We ran HSE06 on MgTiN2 [I4_1/amd] and found that its min. optical phonon freq. at Γ (imag. as negative) is -164.0 cm⁻¹.

We ran GFN1-xTB (tight binding) on In5NP3As [Imm2] (-3% uniaxial strain along [100], other dimensions held) and found that its energy relative to the unstrained structure is 7.297 meV/atom and its uniaxial stress (+ tensile, − compressive) is -3.218 GPa.

When MgSnO3 [P21/m] is calculated with PBEsol, the average volume per atom is 13.2 Å³/atom.

When B5N4Sb [I-4] is calculated with PBEsol, the directional harmonic mean hole mass ⟨1/m_h*⟩⁻¹ is 0.839 m₀, the Hill shear modulus is 207.7 GPa, the Hill-averaged Young's modulus is 485.6 GPa, the single-crystal elastic constant C11 is 504.8 GPa and the single-crystal elastic constant C12 is 75.96 GPa.

When Ba2HfS2Se2 [I4/mmm] (+1.2% biaxial strain in the (001) plane) is calculated with HSE06, the computed minimum direct band gap is 1.499 eV, the energy relative to the unstrained structure is 3.457 meV/atom and the mean biaxial stress (tension positive) is 1.556 GPa.

We ran r2SCAN on scandium antimonide [P6_3/mmc] (at 2 GPa) and found that its ab-plane electron-phonon resistivity at 300 K is 17.05 uOhm cm, its c-axis electron-phonon resistivity at 300 K is 28.31 uOhm cm, its EPC constant λ is 0.084 and its 300 K electron mean free path is 28.28 nm.

When Ba4Y3LuO10 [Cm] is calculated with HSE06, the computed minimum direct band gap is 4.146 eV.

When Hf2PtSe3STe2 [Cm] is calculated with r2SCAN+D3(BJ), the m_e* is 1.69 m₀.